DFT results

- indium gallium scandium nitride (In<sub>2</sub>Ga<sub>3</sub>ScN<sub>6</sub>) (space group #156), on the lattice of In2Ga3AlN6: DFT-PBEsol directional harmonic mean hole mass ⟨1/m<sub>h</sub>*⟩⁻¹ 0.544 mₑ
- W<sub>4</sub>Se<sub>5</sub>Te<sub>3</sub> (space group #8): DFT-PBE (remark: doubtful) directional harmonic mean hole mass ⟨1/m<sub>h</sub>*⟩⁻¹ 0.965 mₑ
- potassium silver bromide (KAgBr<sub>2</sub>) (space group #164): DFT-PBE directional harmonic mean hole mass ⟨1/m<sub>h</sub>*⟩⁻¹ 1.169 mₑ, second-order elastic constant C<sub>11</sub> 32.51 GPa, second-order elastic constant C<sub>12</sub> 19.37 GPa, second-order elastic constant C<sub>13</sub> 16.06 GPa, second-order elastic constant C<sub>33</sub> 41.56 GPa
- magnesium lead zinc sulfide (MgPbZn<sub>4</sub>S<sub>6</sub>) (space group #160): DFT-PBEsol directional harmonic mean hole mass ⟨1/m<sub>h</sub>*⟩⁻¹ 1.490 mₑ
- scandium aluminum oxide (ScAlO<sub>3</sub>) (space group #15), at 12 GPa: TPSS directional harmonic mean hole mass ⟨1/m<sub>h</sub>*⟩⁻¹ 0.910 mₑ
- cesium lithium zinc fluoride (CsLiZnF<sub>4</sub>) (space group #123): DFT-r2SCAN directional harmonic mean hole mass ⟨1/m<sub>h</sub>*⟩⁻¹ 1.720 mₑ
- magnesium tin oxide (Mg<sub>2</sub>Sn<sub>3</sub>O<sub>5</sub>) (space group #44): DFT-PBEsol directional harmonic mean hole mass ⟨1/m<sub>h</sub>*⟩⁻¹ 0.697 mₑ
- barium mercury oxide (BaHgO<sub>2</sub>) (space group #166), +2.4% uniaxial strain along [1-100], other dimensions held: DFT (LDA) (remark: doubtful) directional harmonic mean hole mass ⟨1/m<sub>h</sub>*⟩⁻¹ 1.191 mₑ
- MgZn2O3 (space group Imm2), at 10 GPa: DFT-PBE (remark: doubtful) directional harmonic mean hole mass ⟨1/m<sub>h</sub>*⟩⁻¹ 0.710 mₑ
- SrPbZrTiO6 (space group Pmm2), -1.5% uniaxial strain along [001]: SCAN directional harmonic mean hole mass ⟨1/m<sub>h</sub>*⟩⁻¹ 0.586 mₑ
- Mg<sub>3</sub>H<sub>4</sub>O<sub>5</sub> (space group #164), -1% uniaxial strain along [1-100]: r²SCAN+rVV10 directional harmonic mean hole mass ⟨1/m<sub>h</sub>*⟩⁻¹ 1.328 mₑ
- theta-Al<sub>2</sub>O<sub>3</sub> (space group #12): DFT (LDA) directional harmonic mean hole mass ⟨1/m<sub>h</sub>*⟩⁻¹ 3.972 mₑ